Computed values

PBEsol gives Nb2ZrSnO8 in I-42m, no. 121 (remark: doubtful: the cell and its end members may not have kept one structure) an E_mix (ref. NbZrO4 and NbSnO4, both P-4m2) of 1.567 meV per atom.